Crystal; Space group; Case; Functional; Remark; Result
Hf3ZrO8; Amm2; +1.12% shear strain between [010] and [100]; DFT (PBE); -; "energy difference ΔE with respect to the unstrained lattice 0.740 meV/atom; shear stress τ 1.868 GPa"
4H-Ge; P63/mmc; +1.5% biaxial strain in the (0001) plane; CHGNet 0.3.0 (machine-learned potential); -; "energy difference ΔE with respect to the unstrained lattice 0.588 meV/atom; avg. in-plane stress (+ = tension) 0.232 GPa"
In3Ga2P5; R3m; -1.5% biaxial strain in the (0001) plane; SevenNet-0 (machine-learned potential); -; "energy difference ΔE with respect to the unstrained lattice 3.746 meV/atom; avg. in-plane stress (+ = tension) -1.673 GPa"
WMoO6; Pmm2; -1.5% uniaxial strain along [100]; DFT (PBE); doubtful; energy difference ΔE with respect to the unstrained lattice 3.721 meV/atom